| Compound | Symmetry | Case | Functional | Remark | Result |
|---|---|---|---|---|---|
| P on Si's site with added H near the interface of HfO2/SiO2 on Si(001) | - | 3.1 Å deep in Si, interface 1, top SiO₂/Si(001) interface | DFT (r2SCAN) | one site in one model; not checked against measurements | binding energy of H relative to a free H atom (positive if bound), charge state +1 before and after binding 1.04 eV |
| amorphous In-Ga oxide (In:Ga = 2:1) | - | In atom (bonded to 6 O; 3.48 Å from the defect) at interstitial H (charge -1; as a hydroxyl; nearest metals Ga at 2.5 Å, In at 2.6 Å, In at 2.7 Å, Ga at 2.8 Å and In at 3.5 Å) | LAK on r2SCAN geometries | such values missed their lab check, which had only other elements; a learned potential made the glass; it may ionize in a larger cell; metals trap two of the electrons, and in HSE06 such forms are almost never as stable as charge +1; the sign means little, as η is near 1 | C_Q (e²qQ/h) of ¹¹⁵In -157 MHz |
| Mo₃Si (trimolybdenum silicide) | Pm3̄n | Crᵢ | RPBE on r2SCAN geometries | not checked against measurements | heat of solution of Cr from bulk chromium 5.55 eV |
| ZnO(101̄0)-supported Bi_3 (clean surface, wurtzite phase) | - | minimum-energy configuration found, non-reacted with the surface | r2SCAN+rVV10 | this method missed its lab check | binding energy per atom relative to isolated adatoms (positive = bound) 0.75 eV; single-atom removal energy, referenced to an isolated adatom on the surface 0.95 eV; cluster binding energy per atom with respect to atoms in vacuum (> 0 if bound) 2.31 eV |
| the aqueous cleavage of the Ge-Ge bond of GeH3-GeH3 (a cluster model of germanium) by F⁻ with NH4⁺ | - | 3 further explicit waters, etchant at 1 mol/L, its parts already together, direct path with no adduct | PBE0-D3(BJ)/SMD//B3LYP-D4 | this method missed its lab check | G(reactant complex) − G(separated reactants) at 25 °C 27.0 kJ/mol; relative Gibbs free energy of INT1 vs. separated reactants (bond cleaved, new group bound to the central atom, 25 °C) 136.1 kJ/mol; G_rel of intermediate 2 after bond scission and attachment of a new group to the center (25 °C, reference: separated reactants) 141.6 kJ/mol; ΔG‡ for H transfer via TS3 measured from the separated reactants at 25 °C 151.1 kJ/mol; relative Gibbs energy of the post-reaction complex (25 °C, separated reactants as zero) 73.8 kJ/mol |
| (2×1)-reconstructed Si₀.₅Ge₀.₅(100) surface with each dimer atom capped by a single H | - | band of the bend of GeH bonded to Ge and two Si (2 modes per cell) at the reacting site after the step Si-H* + Hf(NEtMe)4 → Si-Hf(NEtMe)3* + HNEtMe, lateral cell size 1.2 nm² | r2SCAN+rVV10 | not checked against measurements; one random arrangement of the alloy; the product may have lower forms | IR band intensity per simulation cell (electric field along the surface normal) 0.1 km/mol |
| ClO⁻-driven aqueous oxidation of Si-H in the Si(OSiH₃)(SiH₃)₂-H model cluster of native silicon oxide | - | 3 additional explicit water molecules, 1 M etchant, stepwise oxidation | PBE0-D3(BJ)/SMD//B3LYP-D4 | this method missed its lab check; the change with temperature is unreliable; only the oxidant's O transfer was searched, and its Cl transfer may be much faster | log10 of the pseudo-first-order Eyring rate constant per bond in s⁻¹ at 80 °C and 1 mol/L etchant 2.9 |
| out-diffusion of O at Si-terminated C49-TiSi₂(021) | - | axes a < c < b, 1.2 O atoms/nm², from its most stable site 2.37 to 4.73 Å deep to that up to 2.37 Å deep | rev-vdW-DF2 | not checked against measurements; the real surface would probably be partly covered by its own adatoms | overall ΔE‡ (no ZPE correction) 0.43 eV; zero-point energy correction to the barrier -0.02 eV; pre-exponential factor at 300 °C 7.2e+12 s⁻¹ |